Ni5Al3 (Cmmm) by r2SCAN -> incompressibility 188 GPa